First-principles data

4H-SiC (P63mc), vanadium (V, which isn't a vacancy) on Si's site next to interstitial H, 4H polytype, charge +1, spin 1/2, on the quasi-cubic site of Si, about C1 symmetry, nucleus: C with 3 Si at 1.87 to 1.88 Å and 1 V at 1.92 Å, 1.92 Å from the atom with the most spin by HSE06 -> ¹³C hyperfine A-tensor eigenvalue closest to zero -9.96 MHz, principal ¹³C hyperfine coupling constant of intermediate magnitude -16.0 MHz, ¹³C hyperfine tensor eigenvalue with the largest absolute value -17.5 MHz, core-polarization correction to the ¹³C Fermi-contact hyperfine coupling 2.29 MHz